{"formula": "SrIn2P2", "sg": "P63/mmc", "case": "temperature: 300", "xc": "Boltzmann equation in PET-OMAD (on a structure that the potential relaxed and DFT didn't)", "phonon MFP at 50% of cumulative κL at 300 K from the Boltzmann transport equation with an MLIP [nm]": 43.0}